Simulation summary

r²SCAN+D3(BJ) gives Bi substituting for Se (site 1 of 4) in HfSeTe [P3m1] (1 in 16) a substitution energy of 2.96 eV.

DFT-PBEsol gives Ga substituting for Mg in MgIn2SnAs4 [I-42m] (1 in 4) a substitution energy of 0.86 eV.

DFT (r2SCAN) predicts that TaMnPt6 [P4/mmm] has a volume of 15.4 Å³ per atom.

DFT (r2SCAN) predicts that a P substitutional on Ge (next to 2 Ge and 2 Sn) in SnGe4C [I-4m2] (1 in 20) has a lattice constant a of 3.850 Å, a lattice constant c of 16.61 Å, a mean distance from the doped site to its 4 nearest neighbours of 2.459 Å and a change in volume per atom of -0.485 %.

DFT-PBEsol gives RhPt5 [P4/mmm] (remark: without LO-TO splitting) a highest zone-center phonon frequency of 215 cm⁻¹.

DFT (r2SCAN) predicts that the (100) NiFe2As surface [I4/mmm] (7.0 Å film) has a net magnetic moment of 1.54 μB per atom.

rVV10 predicts that a two-dimensional (2D) nanosheet of ZnTe [R-3m] (2 layers) has a theoretical smallest direct gap of 0.630 eV. In experiments on bulk ZnTe (cubic, F-43m), the band gap is 2.26 eV (300 K).

DFT (r2SCAN) gives the (001) Ra2GeO4 surface [I4/mmm] (6.7 Å film) a surface energy of 0.27 J/m².

r²SCAN+SOC gives a neutral Si vacancy in VNb2Si2 [P4/mbm] (30-atom cell) a density of states within about 0.4 eV of the Fermi level of 0.581 states/eV per atom.

HISS predicts that RhNb5Ta4 [P4/mmm] has a theoretical band gap of 0.00 eV.

HISS+SOC predicts that the (11-20) Ga3InP3Sb surface [P3m1] (8.1 Å film) has an ionization potential of 5.52 eV.

DFT-PBEsol predicts that ZrCu2S3 [C2/m] has a theoretical smallest direct gap of 0.467 eV.

hybrid DFT (HSE06) predicts that Nb10Mo [C2/m] has a density of states within about 0.4 eV of the Fermi level of 1.124 states/eV per atom.

DFT (r2SCAN) gives the (0001) surface of Pu2TaRh9 [P-3m1] (20.4 Å film) a work function of 3.95 eV.

r²SCAN+rVV10 predicts that an Ag substitutional on Pd (next to 2 Co, 5 Ni and 5 Pd) in Ni3Pd3Co2 [Cm] (1 in 9) has a density of states within about 0.4 eV of the Fermi level of 0.984 states/eV per atom, a spin polarisation near the Fermi level of -70.71 %, a net spin moment of the cell of 21.01 μB and a largest spin moment on one atom of 2.143 μB.

TM gives the (101) surface of LaIrSbO [P4/nmm] (7.6 Å film) a density of states within about 0.2 eV of the Fermi level of 0.220 states/eV per atom.